Task: estimate the LDA result for a sheet of MoSTe [Cm] (1 layer).
Answer: electron affinity χ 4.2 eV

Q: What does GGA-PBE give for the (001) surface of β-TaNO [P21/c] (7.7 Å film)?
A: The electron affinity χ is 4.9 eV.

Task: estimate the RPBE result for a (001) slab of LiAlO$_2$ (lithium aluminate) [P4$_1$2$_1$2] (11.0 Å film).
Answer: electron affinity χ 2.2 eV

Q: What does TPSS give for the (010) surface of In3PAsSb [Imm2] (4.4 Å film)?
A: The electron affinity χ is 3.7 eV.

Task: estimate the GGA-PBE result for the (001) surface of SrI2 [Pnma] (12.8 Å film).
Answer: electron affinity χ 3.5 eV

Q: What does optB88-vdW give for a 2D slab of GeSb$_2$S$_2$Te$_2$ [R3m] (1 layer) (remark: doubtful)?
A: The electron affinity χ is 4.0 eV.

Task: estimate the SCAN result for a sheet of Bi2OS2.
Answer: electron affinity χ 3.4 eV

Q: What does GGA-PBEsol give for a (11$\bar{2}$0) slab of ScInO$_3$ [R3c] (5.4 Å film)?
A: The electron affinity χ is 3.8 eV.